DFT results

orthorhombic Al₈In₈O₃₂SnZn₇ [Fmm2, orthorhombic] / r2SCANh / enthalpy of formation: -2.23 eV per atom
orthorhombic AuCaSn [Imm2, orthorhombic] / DFT (r2SCAN) / enthalpy of formation: -0.80 eV per atom
hexagonal NW₂ [P6₃/mmc, hexagonal] / DFT (PBEsol) / enthalpy of formation: -0.33 eV per atom; vs observed: NW2 (Fm-3m): formation enthalpy -17.2 kcal/mol (298 K)
monoclinic Ag₂Au₂Zn [C2/c, monoclinic] / DFT (r2SCAN) / enthalpy of formation: -0.10 eV per atom
Ni7Si [Fm-3m] / DFT (PBEsol) / enthalpy of formation: -0.24 eV per atom
trigonal C₂₄Mo₂₄SeV₂₄ [P31m, trigonal], ISPIN = 1 / DFT (r2SCAN) / enthalpy of formation: -0.32 eV per atom
monoclinic B₉₀LuTa₄₄ [C2/m, monoclinic], ISPIN = 1 / DFT (r2SCAN) / enthalpy of formation: -0.69 eV per atom
orthorhombic InPt₅ [Cmmm, orthorhombic] / DFT (r2SCAN) / enthalpy of formation: -0.28 eV per atom